Calculations on ZrSnS4 (P21) with PET-OMAD-S (machine-learned potential) yield a volume of 21.4 Å³ per atom. With HSE06, we obtain for InKI₃ (R3, no. 146) a volume of 45.8 Å³ per atom. With r2SCAN, we obtain for HfLiScSe₄ (Imma, no. 74) a volume of 24.2 Å³ per atom. Calculations on InPd₂AgAu (Cm, no. 8) with PBEsol yield a volume of 16.8 Å³ per atom. Calculations on Mg2Zn3S4O (C2) with r²SCAN+D3(BJ)-ATM yield a volume of 18.3 Å³ per atom. Calculations on AlScGeSe (I4̄m2, no. 119) with r2SCAN yield a volume of 20.2 Å³ per atom. With r2SCAN, we obtain for Al₂In₃B₃P₈ (P222, no. 16) a volume of 18.5 Å³ per atom. Calculations on Ga₂ZnCu₂S₅ (Cm, no. 8) with LDA yield a volume of 18.1 Å³ per atom.